bare Mo(110) surface, band of the O-C stretch of CH2 bonded to two Mo and O (one mode per cell) at the reacting site after the step OMe* → H2C=O* + H* (earlier: OMe is adsorbed alone), 1.1 nm² cell
functional: r2SCAN+rVV10
remark: not checked against measurements; the product may have lower forms
IR intensity per cell with the field normal to the surface: 0.3 km/mol

alpha-cristobalite SiO2 (101) surface carrying 4.9 × 10¹⁴ single silanols/cm², band of the Si-O stretch of OH bonded to Si (mixed with the bend of OH bonded to Si; motion of the slab's own bonds; the lower in wavenumber of 2 such; one mode per cell) at the reacting site after the step O-SiMe3* + SiH2Cl2 → O-SiH2Cl* + SiMe3Cl (earlier: SiMe3(NMe2) binds at O-H and loses NMe2 as HNMe2), 1.6 nm² cell
functional: r2SCAN+rVV10
remark: not checked against measurements; the product may have lower forms
IR intensity per cell with the field normal to the surface: 26 km/mol

bare La2O3(0001) in its hexagonal polymorph, ordered monolayer of the carboxylic acid C13H26O2 (R-COOH → RCOO* + H*, R = dodecyl, H* on a surface anion), 3.74 molecules per nm², 2 per cell
functional: BEEF-vdW on rev-vdW-DF2 geometries
remark: not checked against measurements; includes a rearrangement of the surface
monolayer formation energy per molecule from the uncoated substrate and the vapor (negative values favorable): -2.27 eV

one B atom filling a single Ti vacancy 5.1 Å beneath the Si/Ti-terminated (210) facet of TiSi, axes b < c < a, B relaxes off the site
functional: BEEF-vdW on rescaled rev-vdW-DF2 geometries
remark: the same calculation in rev-vdW-DF2 missed its lab check on pure metals
substitutional incorporation energy (B source: gaseous BH3 minus 3/2 H2, Ti sink: crystalline Ti): 2.94 eV

gas-phase dissociative electron attachment e⁻ + Te(tBu)Cl → Te(tBu)⁻ + Cl
functional: r2SCAN-D4//ωB97X-D3(BJ)
remark: not checked against measurements
thermochemical onset at 0 K: 0.98 eV

Ru2Al3 (I4/mmm), Ag migration by the vacancy mechanism, on Al's site, paired with a vacancy of Al
functional: r2SCAN meta-GGA
remark: this method missed its lab check; an upper bound
activation energy of diffusion at a fixed vacancy concentration: 0.90 eV

subsurface interstitial S under the Si-terminated TaSi2(10-12) surface, 1.0 S atoms/nm², most stable site up to 2.15 Å deep
functional: RPBE on rescaled rev-vdW-DF2 geometries
remark: the same calculation in rev-vdW-DF2 missed its lab check on pure metals; a host atom moved far off its site; metastable, as a structure with a displaced host atom lies over 1 eV lower
E_abs (S reference: H2S(g) − H2(g), exothermic if < 0): 3.74 eV
energy referenced to sulfur adsorbed on the surface: 5.44 eV

amorphous oxide of Ga and Zn in the atomic ratio 1:2, O atom (bonded to 1 Ga and 3 Zn; 3.01 Å from the defect) at an O vacancy (charge 0; the missing O was bonded to 1 Ga and 2 Zn; nearest metals Ga at 1.5 Å, Zn at 1.5 Å, Zn at 2.1 Å, Ga at 3.2 Å and Zn at 3.4 Å)
functional: r2SCAN meta-GGA
remark: such values missed their lab check; a learned potential made the glass
¹⁷O C_Q: 2.09 MHz
quadrupolar asymmetry parameter ηQ: 0.83

diffusion of the Mo vacancy along the (112)[1-10] symmetric tilt grain boundary in C11b MoSi2
functional: r2SCAN meta-GGA
remark: not checked against measurements
[1-10] migration barrier: 3.59 eV
[11-1] migration barrier: 4.04 eV
lowest-direction migration energy relative to bulk: -2.31 eV
migration barrier in the easiest direction minus the bulk's, plus the segregation energy: -3.22 eV

amorphous InGaZnO_x (In/Ga/Zn molar ratio 3/2/1), In atom (bonded to 6 O at 2.11 to 2.45 Å), defect-free, quenched sample 7
functional: r2SCAN with semicore states
remark: such values missed their lab check, which had only other elements; a learned potential made the glass
quadrupole coupling constant C_Q of ¹¹⁵In: 111 MHz

aqueous cleavage of the Si-O bond of Si(CH3)2-O in the ring Si(CH3)2O(SiH2O) (a cluster model of a low-k organosilicate) by water, 3 further explicit waters, in pure water, associative path
functional: B3LYP-D4/C-PCM
remark: this method missed its lab check
free energy difference at 25 °C between the two points that fix the ωB97M-V barrier (upper minus lower): 42.8 kJ/mol

clean GaP(110), reaction Sb(CH3)3(g) → Sb(CH3)2* + CH3* (dissociative adsorption; Sb(CH3)2 goes to the P atom and CH3 to the Ga atom) at two bonded surface atoms (bare Ga and bare P), 1.25 nm² cell
functional: transition-state theory on RPBE//r2SCAN+rVV10
remark: r2SCAN+rVV10 missed its lab check on barriers; a higher saddle may lie on the way
log_10 r for barrier crossing from the gas phase (r in s⁻¹ per unoccupied site, p = 1 Torr, T = 400 °C): -10.4
log_10 r for barrier crossing from the gas phase (r in s⁻¹ per unoccupied site, p = 1 Torr, T = 550 °C): -8.2
log_10 r for barrier crossing from the gas phase (r in s⁻¹ per unoccupied site, p = 1 Torr, T = 700 °C): -6.7
log10 of the rate constant (s⁻¹) for reaction from the adsorbed state at 400 °C: -0.1